Q: What does DLPNO-CCSD(T)/CBS//B3LYP-D4 plus ωB97M-V/SMD solvation with no outer waters give for the aqueous equilibrium [Pt(H2O)4]²⁺ + Cl⁻ ⇌ [PtCl(H2O)3]⁺ + H2O (remark: the same calculation in ωB97M-V/SMD missed its lab check; the method's mean absolute error on like measurements is 9.5 log units)?
A: The lg K for complex formation at 25 °C is 19.4.

Task: estimate the PBE0-D3(BJ)/SMD//B3LYP-D4 with 12 explicit outer waters result for ligand substitution in water ([In(C2O4)(H2O)4]⁺ + C2O4²⁻ ⇄ [In(C2O4)2(H2O)2]⁻ + 2 H2O) (ligand, in any protonation state: oxalate) (remark: the same calculation in ωB97M-V/SMD missed its lab check; the method's mean absolute error on like measurements is 2.2 log units).
Answer: lg K for complex formation at 25 °C 3.5

Task: estimate the r2SCAN-D4/SMD//B3LYP-D4 with no outer waters result for the aqueous equilibrium [Zn(H2O)6]²⁺ + HPO4²⁻ ⇌ [Zn(HPO4)(H2O)5] + H2O (ligand, in any protonation state: phosphate) (remark: the same calculation in ωB97M-V/SMD missed its lab check; the method's mean absolute error on like measurements is 8.8 log units).
Answer: lg K for complex formation at 25 °C 14.1

Task: estimate the PBE0-D3(BJ)/SMD//B3LYP-D4 with 12 explicit outer waters result for the ligand exchange reaction [Ga(H2O)6]³⁺ + C6H5O⁻ → [Ga(C6H5O)(H2O)5]²⁺ + H2O in water (ligand, in any protonation state: phenolate) (remark: the same calculation in ωB97M-V/SMD missed its lab check; the method's mean absolute error on like measurements is 2.2 log units).
Answer: lg K for complex formation at 25 °C 5.1

Q: What does ωB97M-V/SMD//B3LYP-D4 with 12 explicit outer waters give for the ligand substitution reaction [V(H2O)6]³⁺ + NH3 → [V(NH3)(H2O)5]³⁺ + H2O in water (remark: this method missed its lab check; the method's mean absolute error on like measurements is 1.8 log units)?
A: The lg K for complex formation at 25 °C is 2.1 and the standard Gibbs free energy of reaction at 25 °C is -12.1 kJ mol⁻¹.

Task: estimate the DLPNO-CCSD(T)/CBS//B3LYP-D4 plus ωB97M-V/SMD solvation with no outer waters result for ligand substitution in water ([Cu(H2O)4]⁺ + C3H4N2 ⇄ [Cu(C3H4N2)(H2O)3]⁺ + H2O) (ligand, in any protonation state: pyrazole) (remark: the same calculation in ωB97M-V/SMD missed its lab check; the method's mean absolute error on like measurements is 9.5 log units).
Answer: lg K for complex formation at 25 °C 6.3

Task: estimate the LC-ωPBE-D3(BJ)/SMD//B3LYP-D4 with no outer waters result for the aqueous equilibrium [BiF4(H2O)]⁻ + F⁻ ⇌ [BiF5]²⁻ + H2O (remark: the same calculation in ωB97M-V/SMD missed its lab check; the method's mean absolute error on like measurements is 8.8 log units).
Answer: lg K for complex formation at 25 °C 8.0

Q: What does LC-ωPBE-D3(BJ)/SMD//B3LYP-D4 with no outer waters give for [Ag(H2O)5]⁺(aq) + C2H8N2(aq) ⇌ [Ag(C2H8N2)(H2O)2]⁺(aq) + 3 H2O (ligand, in any protonation state: ethylenediamine) (remark: the same calculation in ωB97M-V/SMD missed its lab check; the method's mean absolute error on like measurements is 8.8 log units; a structure keeps a stray imaginary mode)?
A: The lg K for complex formation at 25 °C is 11.2.

Task: estimate the ωB97M-V/C-PCM//B3LYP-D4 with no outer waters result for [Sn(NH3)4]²⁺(aq) + NH3(aq) ⇌ [Sn(NH3)5]²⁺(aq) (remark: the same calculation in ωB97M-V/SMD missed its lab check).
Answer: lg K for complex formation at 25 °C -1.2

Q: What does DLPNO-CCSD(T)/CBS//B3LYP-D4 plus ωB97M-V/SMD solvation with no outer waters give for the ligand substitution [Al(H2O)6]³⁺ + C2H3O3⁻ → [Al(C2H3O3)(H2O)4]²⁺ + 2 H2O in water (ligand, in any protonation state: glycolate) (remark: the same calculation in ωB97M-V/SMD missed its lab check; the method's mean absolute error on like measurements is 9.5 log units)?
A: The lg K for complex formation at 25 °C is 12.9.

Q: What does ωB97M-V/C-PCM//B3LYP-D4 with no outer waters give for the ligand substitution reaction [Bi(H2O)8]³⁺ + C3H4N2 → [Bi(C3H4N2)(H2O)7]³⁺ + H2O in water (ligand, in any protonation state: imidazole) (remark: the same calculation in ωB97M-V/SMD missed its lab check)?
A: The lg K for complex formation at 25 °C is 7.3.

Q: What does DLPNO-CCSD(T)/CBS//B3LYP-D4 plus ωB97M-V/SMD solvation with no outer waters give for the displacement of 2 H2O from aqueous [Ga(H2O)6]³⁺ by one C2H6O2 to form [Ga(C2H6O2)(H2O)4]³⁺ (ligand, in any protonation state: ethylene glycol) (remark: the same calculation in ωB97M-V/SMD missed its lab check; the method's mean absolute error on like measurements is 9.5 log units)?
A: The lg K for complex formation at 25 °C is 0.5.

Task: estimate the LC-ωPBE-D3(BJ)/SMD//B3LYP-D4 with no outer waters result for the aqueous-phase reaction [Pd(H2O)4]²⁺ + C2H8N2 → [Pd(C2H8N2)(H2O)2]²⁺ + 2 H2O (ligand, in any protonation state: ethylenediamine) (remark: the same calculation in ωB97M-V/SMD missed its lab check; the method's mean absolute error on like measurements is 8.8 log units).
Answer: lg K for complex formation at 25 °C 34.2

Q: What does r2SCAN-D4/SMD//B3LYP-D4 with no outer waters give for the conversion of aqueous [Zn(H2O)6]²⁺ to [Zn(C3H5O3)(H2O)5]⁺ by uptake of C3H5O3⁻ and loss of H2O (ligand, in any protonation state: L-lactate) (remark: the same calculation in ωB97M-V/SMD missed its lab check; the method's mean absolute error on like measurements is 8.8 log units)?
A: The lg K for complex formation at 25 °C is 5.6.

Q: What does DLPNO-CCSD(T)/CBS//B3LYP-D4 plus ωB97M-V/SMD solvation with no outer waters give for the aqueous equilibrium [Ti(H2O)7]⁴⁺ + F⁻ ⇌ [TiF(H2O)5]³⁺ + 2 H2O (remark: the same calculation in ωB97M-V/SMD missed its lab check; the method's mean absolute error on like measurements is 9.5 log units)?
A: The lg K for complex formation at 25 °C is 41.4.

Q: What does ωB97M-V/SMD//B3LYP-D4 with 12 explicit outer waters give for the aqueous equilibrium [Ru(H2O)6]³⁺ + C3H5NO2S²⁻ ⇌ [Ru(C3H5NO2S)(H2O)3]⁺ + 3 H2O (ligand, in any protonation state: L-cysteinate) (remark: this method missed its lab check; the method's mean absolute error on like measurements is 1.8 log units)?
A: The lg K for complex formation at 25 °C is 29.3 and the standard Gibbs free energy of reaction at 25 °C is -167.2 kJ mol⁻¹.

Task: estimate the PBE0-D3(BJ)/SMD//B3LYP-D4 with 12 explicit outer waters result for the aqueous equilibrium [Co(H2O)6]²⁺ + C6H5O3⁻ ⇌ [Co(C6H5O3)(H2O)4]⁺ + 2 H2O (ligand, in any protonation state: maltolate) (remark: the same calculation in ωB97M-V/SMD missed its lab check; the method's mean absolute error on like measurements is 2.2 log units).
Answer: lg K for complex formation at 25 °C 9.9

Q: What does r2SCAN-D4/SMD//B3LYP-D4 with no outer waters give for the displacement of 3 H2O from aqueous [Bi(H2O)8]³⁺ by one C2H8N2 to form [Bi(C2H8N2)(H2O)5]³⁺ (ligand, in any protonation state: ethylenediamine) (remark: the same calculation in ωB97M-V/SMD missed its lab check; the method's mean absolute error on like measurements is 8.8 log units)?
A: The lg K for complex formation at 25 °C is 13.1.

Task: estimate the PBE0-D3(BJ)/SMD//B3LYP-D4 with 12 explicit outer waters result for the ligand exchange reaction [Ga(H2O)6]³⁺ + H3SiO4⁻ → [Ga(H3SiO4)(H2O)5]²⁺ + H2O in water (ligand, in any protonation state: silicate) (remark: the same calculation in ωB97M-V/SMD missed its lab check; the method's mean absolute error on like measurements is 2.2 log units).
Answer: lg K for complex formation at 25 °C 6.5

Q: What does PBE0-D3(BJ)/SMD//B3LYP-D4 with 12 explicit outer waters give for ligand substitution in water (C3H2O4²⁻ + [Y(H2O)8]³⁺ ⇌ [Y(C3H2O4)(H2O)5]⁺ + 3 H2O) (ligand, in any protonation state: malonate) (remark: the same calculation in ωB97M-V/SMD missed its lab check; the method's mean absolute error on like measurements is 2.2 log units)?
A: The lg K for complex formation at 25 °C is 11.6.

Task: estimate the PBE0-D3(BJ)/SMD//B3LYP-D4 with 12 explicit outer waters result for ligand substitution in water (C3H2O4²⁻ + [Sc(H2O)7]³⁺ ⇌ [Sc(C3H2O4)(H2O)4]⁺ + 3 H2O) (ligand, in any protonation state: malonate) (remark: the same calculation in ωB97M-V/SMD missed its lab check; the method's mean absolute error on like measurements is 2.2 log units).
Answer: lg K for complex formation at 25 °C 16.2

Task: estimate the ωB97M-V/C-PCM//B3LYP-D4 with no outer waters result for [Pb(NH3)5]²⁺(aq) + NH3(aq) ⇌ [Pb(NH3)6]²⁺(aq) (remark: the same calculation in ωB97M-V/SMD missed its lab check).
Answer: lg K for complex formation at 25 °C -2.4

Q: What does ωB97M-V/SMD//B3LYP-D4 with no outer waters give for the reaction [Cd(H2O)7]²⁺ + C6H4O2²⁻ ⇌ [Cd(C6H4O2)(H2O)3] + 4 H2O in aqueous solution (ligand, in any protonation state: catecholate) (remark: this method missed its lab check; the method's mean absolute error on like measurements is 8.1 log units)?
A: The lg K for complex formation at 25 °C is 22.0 and the standard Gibbs free energy of reaction at 25 °C is -125.8 kJ mol⁻¹.

Q: What does DLPNO-CCSD(T)/CBS//B3LYP-D4 plus ωB97M-V/SMD solvation with no outer waters give for the aqueous equilibrium [Sn(H2O)5]²⁺ + H3SiO4⁻ ⇌ [Sn(H3SiO4)(H2O)4]⁺ + H2O (ligand, in any protonation state: silicate) (remark: the same calculation in ωB97M-V/SMD missed its lab check; the method's mean absolute error on like measurements is 9.5 log units)?
A: The lg K for complex formation at 25 °C is 16.9.

Task: estimate the ωB97M-V/SMD//B3LYP-D4 with no outer waters result for the aqueous equilibrium [Hf(H2O)8]⁴⁺ + Cl⁻ ⇌ [HfCl(H2O)7]³⁺ + H2O (remark: this method missed its lab check; the method's mean absolute error on like measurements is 8.1 log units).
Answer: lg K for complex formation at 25 °C 7.9 and standard Gibbs free energy of reaction at 25 °C -45.0 kJ mol⁻¹

Q: What does PBE0-D3(BJ)/SMD//B3LYP-D4 with 12 explicit outer waters give for the ligand substitution reaction [Bi(H2O)8]³⁺ + C6H5N3 → [Bi(C6H5N3)(H2O)7]³⁺ + H2O in water (ligand, in any protonation state: benzotriazole) (remark: the same calculation in ωB97M-V/SMD missed its lab check; the method's mean absolute error on like measurements is 2.2 log units)?
A: The lg K for complex formation at 25 °C is -2.0.

Task: estimate the PBE0-D3(BJ)/SMD//B3LYP-D4 with no outer waters result for the aqueous equilibrium [Cu(H2O)6]²⁺ + C4H4NO2⁻ ⇌ [Cu(C4H4NO2)(H2O)4]⁺ + 2 H2O (ligand, in any protonation state: succinimidate) (remark: the same calculation in ωB97M-V/SMD missed its lab check; the method's mean absolute error on like measurements is 8.8 log units).
Answer: lg K for complex formation at 25 °C 15.6

Q: What does ωB97M-V/SMD//B3LYP-D4 with 12 explicit outer waters plus a DLPNO-CCSD(T) correction found without them give for the displacement of 2 H2O from aqueous [Bi(H2O)8]³⁺ by one C2H7NO to form [Bi(C2H8NO)(OH)(H2O)5]³⁺ (ligand, in any protonation state: ethanolamine) (remark: the same calculation in ωB97M-V/SMD missed its lab check; the method's mean absolute error on like measurements is 2.3 log units)?
A: The lg K for complex formation at 25 °C is 6.9.

Q: What does ωB97M-V/SMD//B3LYP-D4 with no outer waters give for the ligand substitution reaction [Ga(C3H4N2)(H2O)5]³⁺ + C3H4N2 → [Ga(C3H4N2)2(H2O)4]³⁺ + H2O in water (ligand, in any protonation state: imidazole) (remark: this method missed its lab check; the method's mean absolute error on like measurements is 8.1 log units)?
A: The lg K for complex formation at 25 °C is 5.4 and the standard Gibbs free energy of reaction at 25 °C is -30.8 kJ mol⁻¹.

Task: estimate the ωB97M-V/SMD//B3LYP-D4 with 12 explicit outer waters result for the reaction [Cu(H2O)6]²⁺ + S2O3²⁻ ⇌ [Cu(S2O3)(H2O)3] + 3 H2O in aqueous solution (ligand, in any protonation state: thiosulfate) (remark: this method missed its lab check; the method's mean absolute error on like measurements is 1.8 log units).
Answer: lg K for complex formation at 25 °C 8.3 and standard Gibbs free energy of reaction at 25 °C -47.3 kJ mol⁻¹

Q: What does r2SCAN-D4/SMD//B3LYP-D4 with no outer waters give for the aqueous equilibrium [Hg(H2O)6]²⁺ + CH2N5⁻ ⇌ [Hg(CH3N5)(OH)(H2O)2]⁺ + 3 H2O (ligand, in any protonation state: 5-aminotetrazolate) (remark: the same calculation in ωB97M-V/SMD missed its lab check; the method's mean absolute error on like measurements is 8.8 log units)?
A: The lg K for complex formation at 25 °C is 17.1.

Q: What does ωB97M-V/SMD//B3LYP-D4 with no outer waters give for the conversion of aqueous [Zn(H2O)6]²⁺ to [Zn(CH2N5)(H2O)5]⁺ by uptake of CH2N5⁻ and loss of H2O (ligand, in any protonation state: 5-aminotetrazolate) (remark: this method missed its lab check; the method's mean absolute error on like measurements is 8.1 log units)?
A: The lg K for complex formation at 25 °C is 4.9 and the standard Gibbs free energy of reaction at 25 °C is -27.9 kJ mol⁻¹.